Simulation summary

Task: estimate the DFT-PBEsol result for rock-salt SrS(001) (space group Fm-3m) (17.9 Å film).
Answer: surface energy 0.44 J/m^2

Q: What does DFT-PBE give for the Sb_Ge defect in hexagonal ordered Ge₁.₅Si₁.₅N₄ (space group P-6) (1 in 6) (remark: doubtful)?
A: The total magnetization of the cell is 0.333 Bohr magnetons and the largest single-site spin moment (m_max) is 0.064 Bohr magnetons.

Q: What does DFT-PBEsol give for the (100) surface of Li2CrF6 (space group P42/mnm) (4.6 Å film)?
A: The net spin moment is 0.22 μ_B/atom.

Q: What does DFT-r2SCAN give for the (100) surface of FeMoAs2 (space group Pmn21) (10.0 Å film)?
A: The net spin moment is 0.67 μ_B/atom.

Task: estimate the PBEsol+D3(BJ)+SOC result for orthorhombic ordered In₀.₇₅Ga₀.₂₅Sb₀.₅P₀.₅ (space group Cmm2) (remark: doubtful: it includes the strain energy of another functional's geometry).
Answer: enthalpy of formation -0.04 eV atom⁻¹

Q: What does WC give for an isolated sheet of MoNbS₃Se (remark: doubtful)?
A: The work function φ is 5.99 eV.

Q: What does PET-OMat-S (machine-learned potential) give for hexagonal MgCsBr₃ (space group P6₃/mmc)?
A: The enthalpy of formation is -1.80 eV atom⁻¹.

Q: What does DFT-PBE give for the (100) surface of LaSH (space group P4/nmm) (4.1 Å film)?
A: The surface energy is 0.71 J/m^2.

Task: estimate the PET-OMAD-S (machine-learned potential) result for hexagonal Ti₂ZrC (space group P6₃/mmc).
Answer: K_0 115 GPa

Q: What does DFT-PBE give for the neutral v_O defect (next to 1 P) in tetragonal Sc₂AsPO₈ (space group I-4m2) (48-atom cell, from the pure elements)?
A: The defect formation energy is 4.47 eV.

Task: estimate the rev-vdW-DF2 result for a neutral Pt interstitial in fluorite-type PtAl2 (space group Fm-3m) (48-atom cell, Al-rich) (remark: doubtful: it includes the strain energy of another functional's geometry).
Answer: defect formation energy 1.54 eV

Task: estimate the DFT-PBEsol result for the neutral Ga_In defect (4-fold site) in triclinic ordered InGa₀.₅Al₀.₅O₃ (space group P1) (30-atom cell, from the pure elements) (remark: doubtful).
Answer: defect formation energy -1.36 eV

Q: What does r2SCAN+D3(BJ)-ATM give for the (010) surface of beta-TaNO (space group P21/c) (5.1 Å film)?
A: The electron affinity (EA) is 2.30 eV.

Q: What does HSE06@PBE give for an isolated sheet of MgBr₂?
A: The electron affinity (EA) is 1.85 eV.

Task: estimate the DFT-PBE result for the neutral Cᵢ defect in tetragonal Ru₆MoNb (space group P4/mmm) (under +2% of biaxial strain in the (001) plane, 32-atom cell).
Answer: DOS within ~0.4 eV of E_F 0.927 states/eV per atom

Task: estimate the DFT-PBE result for hexagonal GeSb₂Te₄ (space group R-3m) (remark: doubtful).
Answer: DOS within ~0.2 eV of E_F 0.306 states/eV per atom